A carbon substitutional on oxygen in monoclinic hafnia [P2_1/c] (charge +4, at a 3-fold site of O, C1 symmetry, local vibrational mode: the 2nd highest of 3, mainly a stretch of O-C) was studied in r2SCAN meta-GGA (remark: its lab check passed, but had no case like this), where its harmonic vibrational wavenumber equals 1176 cm⁻¹, its harmonic frequency with ¹³C substituted for ¹²C at the defect C atom equals 1145 cm⁻¹ and its harmonic wavenumber after ¹⁶O → ¹⁸O isotopic substitution of one oxygen atom 1.33 Å from the defect's carbon equals 1158 cm⁻¹. (2,4-dimethylpentadienyl)(ethylcyclopentadienyl)ruthenium adsorbed on a full inhibitor layer of (dimethylamino)trimethylsilane (bound by SiMe3(NMe2) + H* → SiC3H9* + C2H7N; 2.8 per nm²) on amorphous SiO2 with 4.1 OH per nm² (1.45 nm² cell) was studied in transition-state theory on optB88-vdW//r2SCAN+rVV10 (remark: not checked against measurements; one patch of a glass that a learned potential made; the slab has a lower form; with estimated vibrations), where its log10 of the rate coefficient for molecular desorption in s⁻¹ at 150 °C equals 10.8 and its log10 of the rate coefficient for molecular desorption in s⁻¹ at 250 °C equals 12.4. Within r2SCAN ΔSCF on r2SCAN+rVV10 geometries, a Mo atom (bonded to 6 F, and to Rh of the surface) of intact adsorbed MoF6 on Rh(111) (clean surface) (at a coverage of 1.01/nm²) (remark: its lab check passed, but had no case like this; its calibration, in a metal, may not carry over; less sure for a transition metal in a compound) is found to have a Mo 3d5/2 core-electron binding energy (CEBE) from E_F on a scale anchored to one measured line of 230.87 eV. Within ωB97M(2)//PBE0-D3(BJ), the gas-phase reaction Si3H8 + HF → SiH(SiH3)2F + H2 is found to have a 298 K reaction enthalpy of -94.3 kJ/mol. Within LAK on r2SCAN geometries, a Ga atom (bonded to 4 O; 3.95 Å from the defect) at an O vacancy holding two H (charge 0; as two H on metals; the missing O was bonded to 1 Ga and 2 Zn; nearest metals Zn at 1.5 Å, Zn at 2.7 Å, Zn at 2.8 Å, Zn at 3.5 Å and Ga at 3.5 Å) in am-InGaZnO4 (remark: such values missed their lab check; a learned potential made the glass; the structure isn't a minimum in HSE06; includes a lasting rearrangement of the glass) is found to have a nuclear quadrupole coupling constant C_Q of ⁷¹Ga of -14.9 MHz. Within r2SCAN meta-GGA, an O atom (neighbours Ga at 1.86 Å (which has 4 O), Ga at 1.97 Å (5 O), In at 2.11 Å (6 O); 2.4 Å from the defect) at an O vacancy (charge 0; the missing O was bonded to 2 Ga and 1 Zn; nearest metals Zn at 1.5 Å, Ga at 1.6 Å, Ga at 2.3 Å, Ga at 2.5 Å and Ga at 3.4 Å) in amorphous In-Ga-Zn oxide (In:Ga:Zn = 2:1:1) (remark: such values missed their lab check; a learned potential made the glass) is found to have a NQCC C_Q for ¹⁷O of 4.94 MHz and a η (EFG) of 0.59. Within PBEsol ΔSCF on r2SCAN+rVV10 geometries, a Ru atom (in C8H8O2Ru; bonded to 6 C, and to O of the surface) of the adsorbed product of the step Ru(chd)(CO)3 → Ru(chd)(CO)2* + CO (chd = 1,3-cyclohexadiene) on hydroxylated α-Al2O3 (0001) facet with bridge-bonded OH at a surface concentration of 15.3/nm² (at a coverage of 0.73/nm²) (remark: not checked against measurements; the product may have lower forms; less sure for a transition metal in a compound) is found to have a core-level Ru 3d5/2 binding-energy shift (relative to Ru bonded to 7 C in gaseous Ru(chd)(CO)3) of -1.90 eV. A surface O atom (bonded to 2 H and Zr; donating an H bond to O; level with the surface's top heavy atom; one of 3 alike) of hydroxylated monoclinic ZrO2(-111) slab carrying 2.3 terminal OH groups, 2.3 bridging OH groups and 2.3 H2O molecules per square nanometer of surface was studied in HSE06 ΔSCF on r2SCAN+rVV10 geometries (remark: its lab check passed, but had no case like this), where its O 1s core-electron binding energy (CEBE) relative to vacuum after calibration to a single measured line equals 537.94 eV and its O 1s CLS relative to the substrate component equals 3.44 eV. the gas-phase abstraction RuCl4 + H → RuCl3 + HCl was studied in PBE0-D3(BJ)//ωB97X-D3(BJ) (remark: the same calculation in ωB97M-V missed its lab check on activation energies; a ground state's spin is unsure; a far lower saddle may exist), where its activation enthalpy ΔH‡ at 298 K (quartet pathway, relative to isolated reactants) equals -170.6 kJ/mol. the oxidation of the SiGe model compound Si(GeH3)(SiH3)2–H at the Si–H bond with HO2⁻ in aqueous solution (concerted oxidation pathway, an alternative to the lowest one located, 3 additional explicit waters, etchant concentration 1 mol/L) was studied in PBE0-D3(BJ)/SMD//B3LYP-D4 (remark: this method missed its lab check), where its Gibbs energy of activation at 25 °C taken as the largest increase from the reactants or any preceding minimum equals 83.5 kJ/mol. Within rev-vdW-DF2, the decomposition step of surface-bound cyclic C(CH2CH3)CH2CH2CH2CH to cyclic C(CH2CH3)CH2CH2CHCH plus adsorbed H on Ru(10-15) (remark: not checked against measurements) is found to have a surface reaction energy ΔE, each adsorbate in its own cell of -0.43 eV. A C atom (in C2F3O2; bonded to 2 O and C, and to Si of the surface) of reacted CF3COOH (split into C2F3O2 (on Si) and H (on Si)) on clean Si(100)-p(2×2) with buckled dimers (at a coverage of 0.85/nm²) was studied in PBEsol ΔSCF on r2SCAN+rVV10 geometries (remark: other products may be lower), where its C 1s core-level binding energy (CLBE, from the surface's pre-adsorption vacuum level, aligned to one measured peak) equals 292.06 eV. Within r2SCAN+rVV10//rev-vdW-DF2, the reaction Ti(NH3)F* → TiF* + NH3* on N/Ti-terminated TiN(100) (remark: this method puts whole depositions too far uphill) is found to have a surface reaction energy ΔE, each adsorbate in its own cell of 0.39 eV. CH3C(O)2CHC(CH)O adsorbed on Mo(110) was studied in RPBE//rev-vdW-DF2 (remark: the same calculation in rev-vdW-DF2 missed its lab check), where its formation energy relative to CH4(g), H2O(g) and H2(g) equals 5.33 eV. the aqueous half-reaction [Ce(C2O4)(H2O)6]²⁺ + e⁻ ⇌ [Ce(C2O4)(H2O)6]⁺ (ligand, in any protonation state: oxalate) was studied in ωB97M-V/SMD//B3LYP-D4 with no outer waters and a literature proton hydration energy (remark: this method missed its lab check; the method's mean absolute error on like measurements is 0.49 V), where its E° vs SHE equals 2.18 V. Within a collision-limit estimate on ωB97M-V//PBE0-D3(BJ), the gas-phase reaction ZrF4(PH3) → ZrF4 + PH3 (remark: not checked against measurements) is found to have a common logarithm of an upper bound on the high-pressure-limit rate constant in s⁻¹ at 200 °C of 12.5. Within DD-RSH-CAM, chromium at an interstitial site in cubic cadmium sulphide [F-43m] is found to have a nearest-neighbor Cr-S distance (charge state +2) of 2.41 angstrom and a nearest-neighbor Cr-S distance (charge state +1) of 2.54 angstrom. (dimethylamino)trimethylsilane adsorbed on F/NH-terminated amorphous Si3N4 (4.3 F nm⁻², 4.3 NH nm⁻²) (1.16 nm² supercell, gas pressure 10 Pa) was studied in transition-state theory on r2SCAN+rVV10 (remark: not checked against measurements; one patch of a glass that a learned potential made; the slab has a lower form), where its log10 θ_eq of the intact molecule at 250 °C, neglecting reactions equals -7.5. Within binary-encounter-Bethe (BEB) theory on Hartree-Fock orbitals with an ωB97M-V threshold, gaseous Re(O)H (name: hydridooxorhenium) (remark: not checked against measurements; Hartree-Fock's electronic state may differ from DFT's; a ground state's spin is unsure) is found to have a Maxwellian EII rate coefficient at kT_e = 2 eV of 2.5e-16 m³/s, a Maxwellian EII rate coefficient at kT_e = 3 eV of 1.8e-15 m³/s, a Maxwellian EII rate coefficient at kT_e = 5 eV of 1.1e-14 m³/s and a Maxwellian EII rate coefficient at kT_e = 10 eV of 5.1e-14 m³/s. Within ωB97X-D3(BJ), gaseous RuHF3⁻ (quartet, anion of: trifluorohydridoruthenium) is found to have a maximum bond angle θ(F-Ru-H) of 158 deg. Arsenic at an interstitial site in hexagonal boron nitride was studied in r2SCAN+rVV10 with HSE06 band edges (remark: a lower state may be missing; a charge may not be stable; a further charge may be stable), where its q_max (stable charge states) equals 3 e. Within r2SCAN meta-GGA, ZrO2 + 18.8 at.% Er (cation basis), orthorhombic Pbca, antipolar, with 4.69% of O sites empty to balance the dopant charge (fully relaxed, single Zr26Er6O61 SQS) (remark: not checked against measurements; the polar phase is strongly distorted; a more distorted form of the stress-free polar phase is lower; the antipolar phase is strongly distorted; a more distorted form of the stress-free antipolar phase is lower) is found to have a relative energy with respect to the ferroelectric Pca2_1 phase of -7.8 meV per formula unit. Within PW6B95-D3(BJ)//ωB97X-D3(BJ), the gas-phase reaction CoCp(CO)2 + Si(OH)4 → Co(OSi(OH)3)(CO)2 + CpH (second reactant: a molecular model of a silanol, in a model with no Si-H; surface modeled: silica) (remark: not checked against measurements; part of the path wasn't followed, so the barrier may be higher) is found to have an activation enthalpy at 298 K relative to the separated reactants on the singlet surface of 142.7 kJ/mol. the gas-phase addition reaction of MoOCl4 with SiH2Cl2 giving Mo(SiH2ClO)Cl5 was studied in ωB97X-D3(BJ), where its S(TS) − S(separated reactants) at 298 K and 1 bar on the singlet spin surface equals -179.6 J/(mol K) and its ZPE correction to the singlet barrier height measured from the isolated reactants equals 3.8 kJ/mol. the second transition state in the aqueous cleavage of the Si-N bond of Si(NH2)2F-NHSiH3 (a cluster model of silicon nitride) by HF with H3O⁺ (3 further explicit waters, etchant at 1 mol/L, its parts already together, associative path; at this point: Si-O forms) was studied in B3LYP-D4/C-PCM, where its Si–N distance to the leaving group equals 1.704 angstrom, its imaginary frequency (absolute value) equals 71 cm⁻¹, its Si-O distance (forming bond) equals 2.846 angstrom and its angle between the forming bond and the leaving-group bond equals 177 deg. Within r2SCAN on r2SCAN+rVV10 geometries, the reaction Si-O + HF → Si-F + H-O of one molecule with one Si-O bond in boron-doped amorphous silica (4 B per 15 Si, Si30B8O72 supercell) (for one representative 1.63 Å Si–O bond, attacked Si coordinated by 4 O, leaving O by 2 Si, Si–O–Si angle 124°) (remark: not checked against measurements; the glass is a bond-switching model) is found to have an encounter complex energy relative to the infinitely separated molecule and glass of -0.33 eV.